1. sinoite (N2OSi2), point defect Sc_Si, lowest-energy configuration for each charge state: r²SCAN (remark: not checked against measurements) relaxation volume in charge state 0 13.1 Å3
2. wurtzite AlN, (Sc_Al–O_N) defect complex, lowest-energy configuration for each charge state: r²SCAN (remark: not checked against measurements) relaxation volume in charge state 0 7.6 Å3, rate of change of formation energy with (001) in-plane biaxial tensile strain at charge 0 -171 meV/%, rate of change of the formation energy with uniaxial-stress tensile strain along [100], q = 0, lowest value over orientations -68 meV/%, strain sensitivity of the defect formation energy under [100] uniaxial tensile stress, signed maximum over orientations (q = 0) -54 meV/%
3. β-Ga2O3 (space group C2/m), Hf on Ga's site next to Mg on Ga's site, in its lowest form at each charge: HSEsol (remark: not checked against measurements) relaxation volume in charge state 0 10.4 Å3, rate of change of formation energy with (001) in-plane biaxial tensile strain at charge 0 -168 meV/%, strain coefficient of the formation energy for uniaxial stress along [100], tension positive, charge state q = 0 -41 meV/%
4. hexagonal La2O3, (Zr_La–N_O) defect complex, lowest-energy configuration for each charge state: DD-r²SCAN (remark: not checked against measurements) ΔV_rel (q = -2, EF = EV) 1.5 Å3, relaxation volume (charge state -2, electron reservoir at the CBM) 0.5 Å3, slope of defect formation energy vs. (001) biaxial tensile strain, charge state -2, Fermi level at VBM -58 meV/%, strain derivative of the defect formation energy for uniaxial stress along [100] (tensile strain positive), charge state -2, EF at the VBM, minimum over defect orientations -81 meV/%, maximum strain derivative of the defect formation energy over orientations, uniaxial tension along [100], charge state -2, Fermi level at the VBM 24 meV/%
5. baddeleyite (O2Zr), (Ca_Zr–C_O) defect complex, lowest-energy configuration for each charge state: r²SCAN (remark: not checked against measurements) ΔV_rel (q = +4, EF = EV) 16.5 Å3, relaxation volume (charge state +4, electron reservoir at the CBM) 17.0 Å3, slope of defect formation energy vs. (001) biaxial tensile strain, charge state +4, Fermi level at VBM -183 meV/%, slope of defect formation energy vs. tensile strain, uniaxial stress along [100], charge +4, Fermi level at the valence band edge -70 meV/%
6. anatase (O2Ti), point defect Ni_i, at the energy minimum of the migration path: HSE06 (remark: a rival form or path lies close; not checked against measurements) ΔV_rel (q = +2, EF = EV) 7.0 Å3, relaxation volume (charge state +2, electron reservoir at the CBM) 6.5 Å3
7. monoclinic HfO2 (space group P2_1/c, no. 14), (Y_Hf–C_O) defect complex, lowest-energy configuration for each charge state: DD-r²SCAN (remark: not checked against measurements) ΔV_rel (q = +3, EF = EV) 5.6 Å3, relaxation volume (charge state +3, electron reservoir at the CBM) 9.4 Å3, slope of defect formation energy vs. (001) biaxial tensile strain, charge state +3, Fermi level at VBM -227 meV/%, slope of defect formation energy vs. tensile strain, uniaxial stress along [100], charge +3, Fermi level at the valence band edge 12 meV/%
8. corundum (Al2O3), point defect Sc_Al, lowest-energy configuration for each charge state: DD-r²SCAN (remark: not checked against measurements) ΔV_rel (q = +1, EF = EV) 9.7 Å3, relaxation volume (charge state +1, electron reservoir at the CBM) 17.8 Å3
9. diamond cubic Si (space group Fd-3m, no. 227), (Se_Si–Ga_Si) defect complex, lowest-energy configuration for each charge state: DD-r²SCAN ΔV_rel (q = +1, EF = EV) 7.8 Å3, relaxation volume (charge state +1, electron reservoir at the CBM) 5.1 Å3, slope of defect formation energy vs. (001) biaxial tensile strain, charge state +1, Fermi level at VBM -61 meV/%, slope of defect formation energy vs. tensile strain, uniaxial stress along [110], charge +1, Fermi level at the valence band edge -29 meV/%
10. cubic AsGa, (Zn_Ga–As_Ga) defect complex, lowest-energy configuration for each charge state: HSE06 relaxation volume in charge state 0 6.4 Å3, rate of change of formation energy with (001) in-plane biaxial tensile strain at charge 0 -33 meV/%, rate of change of the formation energy with uniaxial-stress tensile strain along [110], q = 0, lowest value over orientations -24 meV/%, strain sensitivity of the defect formation energy under [110] uniaxial tensile stress, signed maximum over orientations (q = 0) -8 meV/%
11. 4H-CSi (space group P6_3mc, no. 186), vanadium atom occupying a Si lattice site adjacent to a C antisite on the Si site, lowest-energy configuration for each charge state: HSE06 (remark: not checked against measurements) ΔV_rel (q = +1, EF = EV) -8.3 Å3, relaxation volume (charge state +1, electron reservoir at the CBM) -7.9 Å3, slope of defect formation energy vs. (001) biaxial tensile strain, charge state +1, Fermi level at VBM 196 meV/%, slope of defect formation energy vs. tensile strain, uniaxial stress along [100], charge +1, Fermi level at the valence band edge 77 meV/%
12. CoSi2 (space group Fm-3m, no. 225), point defect He_i, ground-state configuration, He adjacent to 8 Si and 6 Co: r²SCAN (remark: rough, from a coarse k-mesh) relaxation volume 3.8 Å3
13. cubic CaF2, (Na_Ca–Na_Ca) defect complex, lowest-energy configuration for each charge state: HSE06 (remark: the spin is unsure; not checked against measurements) relaxation volume in charge state 0 6.0 Å3
14. cubic O3Y2, point defect Au_i, at the energy minimum of the migration path: HSE06 (remark: a rival form or path lies close; not checked against measurements) ΔV_rel (q = -1, EF = EV) 24.5 Å3, relaxation volume (charge state -1, electron reservoir at the CBM) 19.9 Å3
15. alpha-quartz SiO2 (space group P3221), Zr on Si's site next to interstitial F, in its lowest form at each charge: r²SCAN (remark: not checked against measurements) ΔV_rel (q = -1, EF = EV) 44.1 Å3, relaxation volume (charge state -1, electron reservoir at the CBM) 29.2 Å3, slope of defect formation energy vs. (001) biaxial tensile strain, charge state -1, Fermi level at VBM -239 meV/%, strain derivative of the defect formation energy for uniaxial stress along [100] (tensile strain positive), charge state -1, EF at the VBM, minimum over defect orientations -142 meV/%, maximum strain derivative of the defect formation energy over orientations, uniaxial tension along [100], charge state -1, Fermi level at the VBM -57 meV/%
16. N5Ta4 (space group I4/m, no. 87), one C atom captured by the Ta monovacancy, C coordinated to 1 N, host N in off-lattice positions: r²SCAN (remark: rough, from a coarse k-mesh) relaxation volume 4.0 Å3
17. Cu3Al (space group Pmmn), added Al atom, having taken the site of one Cu, which it pushed off, with the a axis shorter than b: r²SCAN (remark: a host atom left its site as it relaxed; may depend on the cell's size; another form has nearly the same energy) ΔV_rel, 192-site supercell 26.2 Å3, d_min(defect–Cu) 2.53 angstrom, Bader charge of the Al defect atom 1.44 e
18. cubic diamond (C), point defect Pd_C, lowest-energy configuration for each charge state: r²SCAN ΔV_rel (q = -1, EF = EV) 13.7 Å3, relaxation volume (charge state -1, electron reservoir at the CBM) 12.9 Å3, slope of defect formation energy vs. (001) biaxial tensile strain, charge state -1, Fermi level at VBM -689 meV/%, slope of defect formation energy vs. tensile strain, uniaxial stress along [110], charge -1, Fermi level at the valence band edge -340 meV/%
19. zircon (O4SiZr), (Y_Zr–La_Zr) defect complex, lowest-energy configuration for each charge state: DD-r²SCAN (remark: not checked against measurements) ΔV_rel (q = -1, EF = EV) 25.6 Å3, relaxation volume (charge state -1, electron reservoir at the CBM) 21.3 Å3
20. Au (space group Fm-3m), Nb on Au's site next to a vacancy of Au, in the lowest form on its migration path: r²SCAN (remark: the same calculation in PBEsol missed its lab check) relaxation volume -7.2 Å3
21. cubic O3Sc2 (space group Ia-3, no. 206), point defect N_i, at the energy minimum of the migration path: PBEsol (remark: a rival form or path lies close; not checked against measurements) ΔV_rel (q = +3, EF = EV) 12.9 Å3, relaxation volume (charge state +3, electron reservoir at the CBM) 15.8 Å3
22. cubic BAs (space group F-43m), interstitial Hf, in the lowest form on its migration path: HSE06 (remark: not checked against measurements) ΔV_rel (q = +2, EF = EV) 27.5 Å3, relaxation volume (charge state +2, electron reservoir at the CBM) 25.4 Å3
23. InP (space group F-43m, no. 216), B solute atom at an In lattice site, coherent TB on (111),, twinned by rotation, not reflection, net charge 0: r²SCAN (VASP) (remark: a relaxation didn't converge) relaxation volume at a bulk-like site far from the fault plane -38.8 Å3
24. AlNTi2 (space group P6_3/mmc, no. 194), one F atom captured by the Al monovacancy, F at a site neighboring 3 Ti: r²SCAN (remark: rough, from a coarse k-mesh) relaxation volume 2.2 Å3